Formula; Functional; r(Rh–H) of the reacting bond in the first reactant [Å]; Rh-H Mayer BO (reacting bond, reactant 1); net charge on the Rh atom in reactant 1 by Hirshfeld partitioning [e]; Length of the reacting H–P bond in the second reactant [Å]; BO_Mayer(H–P) of the reacting bond in reactant 2
protonolysis reaction RhH(CO)4(g) + PH3(g) → Rh(PH2)(CO)4(g) + H2(g); ωB97X-D3(BJ); 1.58; 0.78; 0.16; 1.42; 0.98